Calculated properties

- Y6Cu5 (Immm): r2SCAN Drude plasma frequency 3.28 eV, Fermi-surface rms average of vF 3.72 ×10⁵ m/s, resistivity–mean free path product (ρλ) 18.1 ×10⁻¹⁶ Ω m², plasma frequency along the direction where it is lowest 2.50 eV, plasma frequency along the direction where it is highest 3.69 eV, resistivity scaling figure of merit ρλ for the best axis 14.2 ×10⁻¹⁶ Ω m²
- quaternary Heusler VFeCoSi: r2SCAN Drude plasma frequency 1.66 eV, Fermi-surface rms average of vF 1.98 ×10⁵ m/s, resistivity–mean free path product (ρλ) 37.5 ×10⁻¹⁶ Ω m², spin polarization of the current 67 %
- La2Ga2Al5 (P4/mmm, tetragonal): r2SCAN Drude plasma frequency 3.90 eV, Fermi-surface rms average of vF 6.95 ×10⁵ m/s, resistivity–mean free path product (ρλ) 24.4 ×10⁻¹⁶ Ω m², plasma frequency along the direction where it is lowest 3.28 eV, plasma frequency along the direction where it is highest 4.17 eV, resistivity scaling figure of merit ρλ for the best axis 22.0 ×10⁻¹⁶ Ω m²
- Sc5Ni4Cu (P4/mmm, tetragonal): r2SCAN Drude plasma frequency 5.58 eV, Fermi-surface rms average of vF 5.26 ×10⁵ m/s, resistivity–mean free path product (ρλ) 8.60 ×10⁻¹⁶ Ω m², plasma frequency along the direction where it is lowest 4.65 eV, plasma frequency along the direction where it is highest 5.99 eV, resistivity scaling figure of merit ρλ for the best axis 7.76 ×10⁻¹⁶ Ω m²
- TiRhCuZn (F-43m, cubic): r2SCAN Drude plasma frequency 4.41 eV, Fermi-surface rms average of vF 3.49 ×10⁵ m/s, resistivity–mean free path product (ρλ) 9.43 ×10⁻¹⁶ Ω m²
- Sc3GaO (C2/m, monoclinic): r2SCAN Drude plasma frequency 2.34 eV, Fermi-surface rms average of vF 2.82 ×10⁵ m/s, resistivity–mean free path product (ρλ) 27.2 ×10⁻¹⁶ Ω m², plasma frequency along the direction where it is lowest 1.74 eV, plasma frequency along the direction where it is highest 2.96 eV, resistivity scaling figure of merit ρλ for the best axis 19.2 ×10⁻¹⁶ Ω m²
- Ca2Ni4Ge3As (P4mm, tetragonal): r2SCAN Drude plasma frequency 4.63 eV, Fermi-surface rms average of vF 4.76 ×10⁵ m/s, resistivity–mean free path product (ρλ) 11.6 ×10⁻¹⁶ Ω m², plasma frequency along the direction where it is lowest 4.44 eV, plasma frequency along the direction where it is highest 4.72 eV, resistivity scaling figure of merit ρλ for the best axis 10.4 ×10⁻¹⁶ Ω m²
- Pd5Pt2Zn (Pbam, orthorhombic): r2SCAN Drude plasma frequency 4.36 eV, Fermi-surface rms average of vF 2.89 ×10⁵ m/s, resistivity–mean free path product (ρλ) 9.35 ×10⁻¹⁶ Ω m², plasma frequency along the direction where it is lowest 4.08 eV, plasma frequency along the direction where it is highest 4.79 eV, resistivity scaling figure of merit ρλ for the best axis 8.29 ×10⁻¹⁶ Ω m²
- Cr3RhIr4 (I4/mmm, tetragonal): r2SCAN Drude plasma frequency 4.45 eV, Fermi-surface rms average of vF 3.78 ×10⁵ m/s, resistivity–mean free path product (ρλ) 10.3 ×10⁻¹⁶ Ω m², plasma frequency along the direction where it is lowest 2.67 eV, plasma frequency along the direction where it is highest 5.11 eV, resistivity scaling figure of merit ρλ for the best axis 7.91 ×10⁻¹⁶ Ω m²
- Mn3ZnCN (P-3m1, trigonal): r2SCAN Drude plasma frequency 2.44 eV, Fermi-surface rms average of vF 2.83 ×10⁵ m/s, resistivity–mean free path product (ρλ) 25.1 ×10⁻¹⁶ Ω m², plasma frequency along the direction where it is lowest 1.81 eV, plasma frequency along the direction where it is highest 2.70 eV, resistivity scaling figure of merit ρλ for the best axis 20.9 ×10⁻¹⁶ Ω m²
- Sc6Pd7Al16 (Fm-3m): r2SCAN Drude plasma frequency 2.43 eV, Fermi-surface rms average of vF 2.76 ×10⁵ m/s, resistivity–mean free path product (ρλ) 27.4 ×10⁻¹⁶ Ω m², spin polarization of the current -11 %
- Ba2NiPd3Sb4 (P-4m2, tetragonal): r2SCAN Drude plasma frequency 3.76 eV, Fermi-surface rms average of vF 4.69 ×10⁵ m/s, resistivity–mean free path product (ρλ) 18.1 ×10⁻¹⁶ Ω m², plasma frequency along the direction where it is lowest 1.53 eV, plasma frequency along the direction where it is highest 4.47 eV, resistivity scaling figure of merit ρλ for the best axis 13.1 ×10⁻¹⁶ Ω m²